DFT results

Q: What does LAK with a full core hole on r²SCAN geometries give for an O atom (neighbours Ga at 1.84 Å (which has 4 O), Ga at 1.88 Å (3 O), In at 2.07 Å (5 O); 2.97 Å from the defect) at an O vacancy (charge 0; the missing O was bonded to 1 In, 1 Ga and 1 Zn; nearest metals Ga at 1.5 Å, Zn at 1.7 Å, In at 2.3 Å, Zn at 3.0 Å and Zn at 3.2 Å) in amorphous InGaZnO4 of low density (5.24 g/cm³) (1 eV broadening, energy scale calibrated to ZnO's measured peak) (remark: not checked against measurements; a learned potential made the glass; the structure isn't a minimum in HSE06)?
A: The peak absorption cross section at the oxygen K edge (1st peak out of 3) is 0.94 Mb, the oxygen K-edge photoabsorption cross section at peak 2 of 3 is 1.01 Mb and the O K-edge XAS peak height (absolute cross section, 3rd of 3 peaks) is 0.43 Mb.

Q: What does r²SCAN + harmonic transition-state theory give for B diffusing interstitially in vanadium monocarbide (VC) (No. 225) (exposed to B$_{2}$H$_{6}$ and H$_{2}$ at 1 bar each, extrapolated from infinite dilution, ignoring compound formation) (remark: not checked against measurements; run without spin, though r2SCAN would give the crystal moments)?
A: The log10 permeability in atoms/(m·s) at 100 °C is -25.9, the log10 permeability in atoms/(m·s) at 400 °C is -2.0 and the log10 permeability in atoms/(m·s) at 800 °C is 9.1.

Task: estimate the RPBE on rescaled r²SCAN geometries result for P bound to the O vacancy in iridium dioxide (IrO$_{2}$) (No. 136) (P with 3 Ir and 1 O neighbors) (remark: not checked against measurements).
Answer: binding energy of interstitial phosphorus to the vacancy excluding ZPE (positive for attraction) 2.74 eV and E$_{b}$(P–vacancy) for interstitial P (positive = bound, incl. r²SCAN ZPE) 2.77 eV

Q: What does LDA give for polar orthorhombic (Pca21) Hf0.5Zr0.5O2 with Se on 3.12% of the anion sites (stress-free, one quasi-random Hf16Zr16O62Se2 cell, uniform polarization reversal through the tetragonal structure) (remark: not checked against measurements; the tetragonal structure is distorted)?
A: The ferroelectric switching barrier is 101.7 meV per formula unit, the energy of the switched state relative to the initial state, with the dopant sites unchanged is 5.2 meV per formula unit and the spontaneous polarisation along c, taken as half the switched charge is 64.3 μC/cm².

Q: What does RPBE on r²SCAN geometries give for vacancy-mediated migration of Pd in niobium mononitride (NbN) (No. 187) (substitutional on the Nb site, paired with V_Nb) (remark: not checked against measurements)?
A: The binding energy of the solute–vacancy pair (positive values mean binding) is 0.17 eV.

Q: What does r²SCAN with a full core hole give for an O atom (neighbours Ga at 1.80 Å (which has 5 O), Ga at 1.89 Å (6 O), In at 2.14 Å (6 O)) in amorphous In-Ga mixed oxide with a molar In-to-Ga ratio of 1:2 (defect-free quenched configuration #2, spectral broadening 1 eV, measured ZnO peak used as the energy calibration standard) (remark: such values missed their lab check; a learned potential made the glass)?
A: The X-ray absorption onset E$_{onset}$ at the O K edge (0.25 Mb criterion) is 532.45 eV, the centroid energy of the O K-edge absorption spectrum between 528 and 548 eV is 539.11 eV, the X-ray absorption peak energy E$_{p}$ (O K edge, 1st of 3 peaks) is 534.8 eV, the E$_{peak}$ (O K-edge XAS, 2nd of 3 peaks) is 536.7 eV and the O K-edge photoabsorption peak location (no. 3 of 3) is 539.3 eV.

Task: estimate the r²SCAN molecular dynamics result for one impact of a neutral 50 eV Ar atom on pristine copper (111) surface (polar angle of incidence 75°, impact parameters of 1.76 Å and 1.16 Å with respect to two first-layer Cu atoms, surface temperature 0 K, depth counted downward from the top host atom) (remark: one trajectory, not a mean).
Answer: kinetic energy of the impinging particle at a simulation time of 26 fs 49.75 eV, kinetic energy of the impinging particle at a simulation time of 30.1 fs 49.67 eV, kinetic energy of the impinging particle at a simulation time of 59.8 fs 47.48 eV, kinetic energy of the impinging particle at a simulation time of 67.6 fs 45.26 eV, kinetic energy of the impinging particle at a simulation time of 85.8 fs 47.14 eV and kinetic energy of the impinging particle at a simulation time of 115.8 fs 48.16 eV

Task: estimate the r²SCAN+rVV10 result for a C atom (bonded to H and 2 C, and to Si of the surface; C-C 1.48 Å, C-surface Si 1.91 Å) of adsorbed MgCp2 (with a ligand detached from its metal) on clean β-Si$_{3}$N$_{4}$(0001) surface (adsorbate coverage of 0.67 per nm²) (remark: the surface is metastable, as it has a lower form; partly dissociated, with a bond stretched by over 18%; at best metastable, as a reacted form is lower).
Answer: bond distance R(C–H) 1.11 Å and Δz above the uppermost heavy atom of the adsorbate-free surface 1.6 Å

Q: What does r²SCAN molecular dynamics give for one impact of a neutral 50 eV Ne atom on fluorinated monoclinic HfO2(-111), with 18.3 F per nm² (incident along the normal, aimed at a point 0.1 Å from the highest Hf atom, on a line that passes 0.54 Å from F 1.8 Å above the top and 0.10 Å from Hf at the top, slab at 0 K, depths below the host's highest atom, negative above it) (remark: one trajectory, not a mean)?
A: The change in potential energy ΔU at t = 26 fs is 16.48 eV, the change in potential energy ΔU at t = 46.9 fs is 20.72 eV, the change in potential energy ΔU at t = 66.9 fs is 20.55 eV, the change in potential energy ΔU at t = 80.2 fs is 22.32 eV, the change in potential energy ΔU at t = 100 fs is 22.41 eV and the change in potential energy ΔU at t = 141 fs is 20.93 eV.

Q: What does rev-vdW-DF2 give for HCHO(a) → HCO(a) + H(a) on the Al-terminated (100) face of NiAl (remark: this method missed its lab check)?
A: The energy barrier for the surface reaction from the adsorbed initial state is 0.78 eV and the saddle-point energy with respect to the gaseous reactant is -1.94 eV.

Task: estimate the HSE06 ΔSCF on r²SCAN+rVV10 geometries result for a C atom (in a molecule with no bond to the surface; bonded to 3 H and C; one of 4 alike) of intact adsorbed Si(OEt)4 on (101) surface of α-cristobalite SiO$_{2}$ bearing 2.4 trimethylsiloxy and 2.4 OH groups per square nanometer (adsorbate coverage of 0.61 per nm²) (remark: its lab check passed, but had no case like this; one of several forms of this termination).
Answer: BE(C 1s) relative to E$_{vac}$ of the surface prior to adsorption (single-line experimental calibration) 289.71 eV

Q: What does r²SCAN give for an Si vacancy containing added H near the interface of Si$_{3}$N$_{4}$ with the (001) face of Si (3.8 Å from interface 1 on the Si side) (remark: one site in one model; one charge is only metastable; a broken-symmetry spin state; the same calculation in HSE06 missed its lab check)?
A: The -1/-2 CTL with respect to the VBM of Si is 0.88 eV.